Within r2SCAN, Ca2NiMoO6 (Fm-3m, cubic) is found to have a largest spin moment on one atom of 1.670 μB.
Within r2SCAN, ordered Ta0.5Nb0.5Ru (P4/mmm, tetragonal) is found to have a density of states within about 0.2 eV of the Fermi level of 0.823 states/eV per atom.